- monoclinic HfO2 [P21/c], Ba on Hf's site next to interstitial Cu, charge 0, spin 1/2, about C1 symmetry, nucleus: O with 1 Cu at 1.91 Å, 2 Hf at 2.11 to 2.13 Å and 1 Ba at 2.55 Å, 1.91 Å from the atom with the most spin: PBEsol on HSE06 geometries isotropic ¹⁷O hyperfine coupling a -22.4 MHz, axial ¹⁷O hyperfine coupling b (A∥ = a + 2b) -18.7 MHz, quadrupole coupling eQVzz/h of ¹⁷O 4.82 MHz, net spin on the atom (in its Voronoi cell) 0.114 electrons